Simulation summary

At the DFT (r2SCAN) level, orthorhombic CuAl$_{2}$VN$_{4}$ (space group Pmn2$_{1}$) shows a bulk elastic modulus of 195 GPa. At the hybrid DFT (HSE06) level, Sr10As2Se7 (space group P-1) shows a calculated E$_{g}$ of 1.9 eV.